Computed values

Within PBEsol ΔSCF on r2SCAN geometries, the hydrogen–vacancy complex (H_i–V_Zn) in ZnGaInO4 (space group P2/m) (Ga and Zn ordered in rows, charge -1, atom: Ga with 5 O at 1.87 to 2.02 Å, 3.1 Å from the defect) (remark: such values missed their lab check, which had only other elements) is found to have a Ga 2p XPS chemical shift relative to the defect-free host of -0.59 eV.

the reaction of CH3C(O)OOH with Ge(OH)(GeH3)(SiH3)2 in water to give CH3COOH and Ge(OH)(GeH3)(SiH3)(OSiH3) (in pure water, 1 M undissociated molecules, continuum solvation only) was studied in ωB97M-V/SMD//B3LYP-D4 (remark: checked against only a few measurements), where its free-energy change ΔG from reactants to products at 25 °C equals -446.8 kJ mol⁻¹ and its electronic energy change of the reaction equals -452.0 kJ mol⁻¹.

monoclinic (P21/c) ZrO2 with La on 12.5% and Ge on 6.25% of cation sites and compensating vacancies on 3.12% of O sites (fully relaxed, single Zr26La4Ge2O62 SQS) was studied in r2SCAN+rVV10 (remark: not checked against measurements; the polar phase is strongly distorted; a more distorted form of the stress-free polar phase is lower), where its ΔE vs. Pca2_1 equals 6.9 meV per formula unit.

Within r2SCAN+rVV10, wurtzite GaN with Mg on 25% of the cation sites and Ge on 25% of the cation sites (stress-free, one quasi-random Ga24Mg12Ge12N48 cell) (remark: the same calculation in HSE06 missed its lab check) is found to have a theoretical energy gap (counting any defect levels) of 1.56 eV.

a free-standing (0001) film of 8 cation layers cut from layered hexagonal (P63/mmc) ZnO (indices based on a 3.4 × 3.4 × 4.4 Å unit cell, bare surfaces) was studied in one-shot HSE06 on r2SCAN+rVV10 orbitals and geometries (remark: this method missed its lab check; the k-mesh can miss a band edge), where its ionization energy from the bulk VBM averaged over both surfaces equals 6.69 eV.

the reaction SiO* → O* + Si* on Si-terminated NbSi2(10-12) was studied in harmonic transition-state theory on rev-vdW-DF2 (remark: this method missed its lab check on barriers; the surface itself rearranges), where its log10(k_1/s⁻¹), forward step, T = 200 °C equals 9.1, its log10(k_1/s⁻¹), forward step, T = 300 °C equals 9.8, its log10(k_1/s⁻¹), forward step, T = 400 °C equals 10.2, its log10(k_rev/s⁻¹) at 300 °C, per site at unit coverages equals 7.1 and its log10 of the reactive uptake coefficient per gas-surface collision at T = 300 °C equals 0.0.

A Si atom (bonded to 3 N at 1.75 to 1.77 Å and 1 Si at 2.46 Å; 1.8 Å from the defect's centre; 2.2 Å into the amorphous Si3N4 from the interface at the Ga face (0001) of GaN) at an N vacancy (charge +1; 1.5 Å into the amorphous Si3N4 from the interface at the Ga face (0001) of GaN) in a stack of Si3N4 on the polar faces of GaN was studied in PBEsol ΔSCF on HSE06 geometries (remark: atoms' shifts narrowly missed their lab check; one small model of the interface; a bond of the stack has broken; the frozen core made Si's shifts 12% too large in test molecules), where its change in the same atom's Si 2p binding energy on introducing the defect equals -0.35 eV, its Si 2p core-level shift in the initial-state approximation, with respect to the same atom in the absence of the defect equals -0.08 eV and its Si 2p ΔBE, final-state part (with defect minus without, same atom) equals -0.27 eV.

Within B2GP-PLYP-D3(BJ)//ωB97X-D3(BJ), the gas-phase dissociative ionization e⁻ + BH2F → BH2⁺ + F + 2 e⁻ (remark: not checked against measurements) is found to have a reaction threshold energy from thermochemistry at 0 K of 15.42 eV.

the anatase polymorph of TiO2 doped substitutionally with 2 La (for Ti) and interstitially with 2 H per 8 formula units (most stable configuration found, cell and ions fully relaxed, P-1 symmetry, ideal anatase axes (a ≤ b), single-domain response at fixed strain, T = 0 K) was studied in r2SCAN+rVV10 with PBEsol's Born charges and ε∞ (remark: this method missed its lab check; the anatase cell is partly reconstructed), where its mean static relative permittivity equals 22.9, its static dielectric constant along a equals 26.5, its b-axis static dielectric constant equals 25.8 and its static dielectric constant along c equals 16.4.

the gas-phase reaction SnH3(NEtMe) → SnH4 + MeN=CHMe was studied in ωB97M-V//PBE0-D3(BJ) (remark: not checked against measurements), where its enthalpy of reaction at 298 K equals 58.0 kJ mol⁻¹, its ΔG_rxn at 298 K and 1 bar equals 16 kJ mol⁻¹, its ΔG_rxn at 500 K and 1 bar equals -13 kJ mol⁻¹ and its ΔG_rxn at 700 K and 1 bar equals -42 kJ mol⁻¹.

the isolated neutral Lu–Tl diatomic system (spin treatment: unrestricted, state: lowest found) was studied in scalar-relativistic r2SCAN, where its expectation value of the S² operator with the atoms 1 Å apart equals 2.01, its expectation value of the S² operator with the atoms 1.1 Å apart equals 2.01, its expectation value of the S² operator with the atoms 1.2 Å apart equals 6.01, its expectation value of the S² operator with the atoms 1.3 Å apart equals 6.01, its expectation value of the S² operator with the atoms 1.4 Å apart equals 6.01 and its expectation value of the S² operator with the atoms 1.5 Å apart equals 6.01.

gaseous ReO2⁺ (triplet, cation of: rhenium dioxide) was studied in ωB97X-D3(BJ) (remark: a ground state's spin is unsure), where its Re–O interatomic distance (central atom to ligand) equals 1.655 angstrom and its O–Re–O interatomic angle equals 112 degrees.